the reaction RuO(cymene)* → RuO* + cymene* on Ru(10-15) (cymene: p-cymene) was studied in rev-vdW-DF2, where its length of the breaking Ru-C bond in the transition state equals 3.31 Å, its ν_imag of the transition state (magnitude, slab frozen) equals 14 1/cm and its ZPE(TS) − ZPE(reactant state) equals 0.03 eV.